Computed values

We ran r²SCAN on RbLiZnTe2 in I-4m2 (on the lattice of KLiZnTe2) and found that its conduction-band effective mass is 0.20 mₑ.
When ScCaRaPO$_6$ in No. 216 is calculated with r²SCAN, the conduction-band effective mass is 1.31 mₑ.
We ran r²SCAN on Al8PAs3Sb4 in C2 (-0.75% uniaxial strain along [010]) (remark: doubtful) and found that its conduction-band effective mass is 0.33 mₑ.
We ran LDA on Cd$_2$Mg$_2$S$_2$SeTe in No. 38 and found that its conduction-band effective mass is 0.15 mₑ.